DFT results

Task: estimate the PBEsol+U+V (U and V by linear response) result for CoF4 (space group P21/c) (element: Co).
Answer: maximum atomic moment m_max within PBEsol+U+V 2.26 Bohr magnetons

Q: What does DFT-PBE give for TaVO4 (space group Cmmm)?
A: The largest atomic magnetic moment is 1.45 Bohr magnetons, the saturation magnetic polarisation Js is 0.34 T, the absolute value of the spin polarization at EF is 97 % and the energetic preference for ferromagnetism over the lowest-lying alternative ordering is 16 meV per magnetic atom.

Task: estimate the QSGW result for Na3BO3 (space group P-62m).
Answer: calculated bandgap 8.7 eV

Task: estimate the r2SCAN+D4 result for S2O3F4 (space group P-1).
Answer: cell volume per atom 14 Å^3/atom

Task: estimate the r2SCAN+rVV10 result for BaGe7P12 (space group R-3).
Answer: modulus of rigidity 39 GPa and E 94 GPa

Q: What does r2SCAN+U give for Ni7In2Si8O26 (space group P-1) (remark: the magnetic order is undecided)?
A: The magnetization M is 0.3 μB per atom.

Q: What does DFT-PBE give for TlLuSI2 (space group Pnma)?
A: The cell volume per atom is 36 Å^3/atom.

Q: What does DFT-r2SCAN give for Ba2TiVO6 (space group Fm-3m)?
A: The formation energy per atom is -3.2 eV atom⁻¹.